First-principles data

SH/H-terminated Ge(100)-(2×1) (one of each per dimer, all SH on the same side of the dimer row), surface S atom (bonded to Ge, and to Zn of the adsorbate; 0.1 Å below the adsorbate-free surface's top heavy atom) beside the adsorbed product of the step S-H* + ZnEt2 → S-ZnEt* + C2H6, adsorbed at an areal density of 0.78/nm² / r2SCAN+rVV10 (remark: the product may have lower forms) / bond length d(S-Ge) 2.21 angstrom / interatomic distance of the S-Zn bond (substrate to adsorbate) 2.23 angstrom